Computed values

[r²SCAN] Ca2PdNiZn (#44), +3% biaxial strain in the (001) plane: volume = 21 Å³ per atom
[GFN1-xTB (tight binding)] Ga2AlBP4 (P3m1), -1.5% biaxial strain in the (10-10) plane: volume = 19 Å³ per atom